Calculated properties

[DFT-PBEsol] PtGe₂(010) surface in Pnnm, orthorhombic, 12.4 Å thick: surface energy = 1.30 J/m²
[DFT-r2SCAN] Sn₄GeS₃Te₂(010) surface in R3m, rhombohedral, 6.2 Å thick: electron affinity = 4.13 eV